| Crystal | Symmetry | Case | Theory | Remark | Result |
|---|---|---|---|---|---|
| 4H-SiC (P63mc) with V on 2.78% of the C sites (1.3×10²¹ cm⁻³) | - | periodic array of neutral dopants, site beside 4 Si (hexagonal), at the undoped r2SCAN lattice, site symmetry m, no spin-orbit coupling | TASK on r2SCAN geometries | not checked against measurements; another form is close in energy, and other methods may prefer it | calculated mean energy of the fourth-lowest majority-spin impurity band in the gap (above the valence band edge) 1.74 eV; calculated bottom of the fourth-lowest majority-spin impurity band in the gap (above the valence band edge) 1.65 eV; calculated top of the fourth-lowest majority-spin impurity band in the gap (above the valence band edge) 1.81 eV; filling of the fourth-lowest majority-spin impurity band in the gap 100 %; share on V of the fourth-lowest majority-spin impurity band in the gap 70 %; share on V's neighbors of the fourth-lowest majority-spin impurity band in the gap 8.0 % |
| Ta$_2$Si | I4/mcm, #140 | freestanding 1.16-nm-thick (110)-oriented thin film, [001] transport at 300 K, 11 atomic layers, two Ta-terminated surfaces with an as-cut outer Ta–Si interlayer distance of 0.75 Å | PBEsol + non-self-consistent spin-orbit coupling on rescaled r2SCAN geometries | not checked against measurements | ballistic conductance per width (Fermi level shifted by -0.2 eV) 7.55 G₀/nm; ballistic conductance per width (Fermi level shifted by -0.1 eV) 8.71 G₀/nm; ballistic conductance per width (Fermi level shifted by +0.1 eV) 8.01 G₀/nm; ballistic conductance per width (Fermi level shifted by +0.2 eV) 7.21 G₀/nm |
| surface reaction BH$_3$_ads → BH$_2$_ads + H_ads on Mo(321) with 7.2 × 10¹⁴ cm⁻² of preadsorbed Br | - | slab area 1.11 × 10⁻¹⁴ cm² per cell | r2SCAN+rVV10//rev-vdW-DF2 | the same calculation in rev-vdW-DF2 missed its lab check on clean surfaces' barriers | activation barrier from the adsorbed reactant 0.05 eV; reverse activation barrier from the separately adsorbed products 0.64 eV; energy of the transition state less that on the clean surface, both relative to the gas 0.49 eV |
| CH3CHOH adsorbed on Ir(111) precovered with 1.9 (Cp) per nm² | - | 1.61 nm² cell | RPBE//rev-vdW-DF2 | the same calculation in rev-vdW-DF2 missed its lab check on clean surfaces; the layer has a lower arrangement that the search missed | formation energy (against CH4(g), H2O(g) and H2(g)) 2.63 eV |
| β-Si$_3$N$_4$ | P6$_3$/m, #176 | vacancy–H defect pair (V$_{Si}$–H$_{i}$), M$_{tot}$ = 1 μ_B at q = 0, M$_{tot}$ = 0 μ_B at q = -1 | DD-r2SCAN | such values missed their lab check | relaxation energy (charge 0, from the geometry of charge -1) 0.90 eV; Huang Rhys factor (charge 0, from the geometry of charge -1) 11; effective phonon energy (charge 0, along the 0/-1 configuration coordinate) 73 meV; relaxation energy (charge -1, from the geometry of charge 0) 0.97 eV; Huang Rhys factor (charge -1, from the geometry of charge 0) 11; effective phonon energy (charge -1, along the 0/-1 configuration coordinate) 80 meV |
| α-Al$_2$O$_3$ | - | Zr substitutional on Al (ZrAl), M$_{tot}$ = 0 μ_B at q = +1, M$_{tot}$ = 1 μ_B at q = 0 | HISS | such values missed their lab check | vertical emission energy if radiative (electron capture at charge +1) 1.49 eV; vertical photoionization energy (electron release from charge 0) 3.95 eV; vertical emission energy if radiative (hole capture at charge 0) 5.49 eV; vertical photoionization energy (hole release from charge +1) 7.95 eV |
| bare Cu(111) slab | - | one impact of a neutral 25 eV Kr atom, perpendicular impact on a slab at 0 K, lateral offsets of 0.71 and 1.90 Å from two uppermost Cu atoms, depth positive below the highest host atom and negative above | r2SCAN molecular dynamics | one trajectory, not a mean | kinetic energy of the slab (at 1.3 fs) 0.00 eV; kinetic energy of the slab (at 9.8 fs) 0.00 eV; kinetic energy of the slab (at 18.4 fs) 0.00 eV; kinetic energy of the slab (at 27.1 fs) 0.01 eV; kinetic energy of the slab (at 36.3 fs) 0.88 eV; kinetic energy of the slab (at 40.8 fs) 4.67 eV |
| cubic BAs | F-43m | Ti on B's site, in its lowest form at each charge | DD-r2SCAN | not checked against measurements | lowest principal value of the elastic dipole (positive if it expands the crystal) (charge +1, Fermi level at the valence band top) -1.4 eV; middle principal value of the elastic dipole (positive if it expands the crystal) (charge +1, Fermi level at the valence band top) 20.5 eV; highest principal value of the elastic dipole (positive if it expands the crystal) (charge +1, Fermi level at the valence band top) 20.5 eV |
| gas-phase ligand-exchange reaction RhF$_6$ + SiCl$_4$ → RhClF$_5$ + SiCl$_3$F | - | - | ωB97M-V//ωB97X-D3(BJ) | not checked against measurements | transition-state enthalpy at 298 K (relative to the separated reactants, quartet path, step 1 of 2) -66.2 kJ/mol |
| isolated Ta atom on a graphene sheet under 3% in-plane biaxial tensile strain | - | - | transition-state theory on rev-vdW-DF2 with r2SCAN+rVV10's prefactor | the same calculation in r2SCAN+rVV10 missed its lab check on barriers; a closer site of lower spin may have been missed | rate per path of hopping in the easiest direction (25 °C) 1.3 s⁻¹; rate per path of hopping in the easiest direction (100 °C) 410 s⁻¹; rate per path of hopping in the easiest direction (250 °C) 290000 s⁻¹; rate per path of hopping in the easiest direction (400 °C) 1.1e+07 s⁻¹ |
| wet chemical oxidation of the Si-Si bond of Si(SiH$_3$)F$_2$-SiH$_3$ (Si cluster model) with aqueous H$_2$O$_2$ | - | multistep oxidation in 1 M etchant with 4 extra explicit solvent waters | ωB97M-V/C-PCM//B3LYP-D4 | this method missed its lab check | Gibbs energy of the reactant complex relative to the separated reactants (25 °C) 27.7 kJ/mol; Gibbs energy of the first transition state relative to the separated reactants (Si-O forms and H transfer, 25 °C) 43.2 kJ/mol; Gibbs energy of the intermediate relative to the separated reactants (adduct, 25 °C) 41.1 kJ/mol; Gibbs energy of the second transition state relative to the separated reactants (Si-O forms, Si-Si breaks, O-O breaks and H transfer, 25 °C) 66.4 kJ/mol; Gibbs energy of the product complex relative to the separated reactants (25 °C) -523.0 kJ/mol |
| MoP | P-6m2 | W migration by the vacancy mechanism, on Mo's site, paired with a vacancy of Mo, rich limits set by the pure elements or spontaneous vacancies, ignoring other compounds | r2SCAN | this method missed its lab check; a structure wasn't relaxed in its final electronic state; diffusion in real samples may be far faster | activation energy of diffusion with equilibrium vacancies (Mo-rich) 6.62 eV; activation energy of diffusion with equilibrium vacancies (P-rich) 5.21 eV |